First-principles data

In2GaP2As (I-4m2), (001) in-plane biaxial strain of +3%, no out-of-plane cell relaxation | GFN1-xTB (tight binding) | strain energy: 18.68 meV atom⁻¹ | direction-averaged in-plane stress σip (positive for tension): 3.691 GPa
Ag2PdSn (P4/mmm) | PET-OMAD-S (machine-learned potential) | V/N: 17.2 A^3/atom
Cu2ZnCl4 (I-42m) | r2SCAN meta-GGA | εs: 5.9
InCdVBr6 (P312) | SevenNet-l3i5 (machine-learned potential) | C44: 6.88 GPa | Poisson's ratio (Voigt–Reuss–Hill average): 0.308 | polycrystalline longitudinal sound velocity: 2.437 km/s | isotropic aggregate VS: 1.283 km/s | Debye characteristic temperature from elastic data: 133.3 K
HfMoWO8 (P3m1) | r2SCAN+D3(BJ) | V/N: 15.9 A^3/atom
IrRh3 (P4/mmm) | SCAN+rVV10 (remark: doubtful: it includes the strain energy of another functional's geometry) | formation energy from the elements: -0.01 eV per atom
Nb2MoPt (Fm-3m) | DFT (PBEsol) | C44: 94.87 GPa | Poisson's ratio (Voigt–Reuss–Hill average): 0.399
Cu2Ga2Ge (P-3m1), on the lattice of Rh2Ga2Ge | r2SCAN+D3(BJ)-ATM | density of states within about 0.2 eV of the Fermi energy: 0.322 states/eV per atom
Mg2Ge2P3N (C2) | DFT (PBEsol) | Hill shear modulus: 34.90 GPa | E_Hill: 91.51 GPa | max. Γ phonon freq. (computed cell): 594.3 cm-1 | E_mix (ref. MgGeP2 and MgGeN2, both I-42d): 63.22 meV atom⁻¹ | Poisson's ratio (Voigt–Reuss–Hill average): 0.311 | polycrystalline longitudinal sound velocity: 6.178 km/s
PbHfO3 (P21/m) | r2SCAN meta-GGA | incompressibility: 87 GPa; vs experimental value: PbHfO3 (orthorhombic perovskite, Pbam): bulk modulus = 142 GPa
Ta3Ru4Cu (Pmmm), +4.5% axial strain in the [001] direction | r2SCAN meta-GGA | lowest Γ-point phonon frequency excluding acoustic modes (imaginary reported as negative): 76.46 cm-1
Mg2Zn4TeSSe4 (C2/m), at the lattice parameters of Mg2Cd4TeSSe4 | DFT (PBEsol) (remark: without LO-TO splitting) | highest Γ-point phonon frequency: 257 cm-1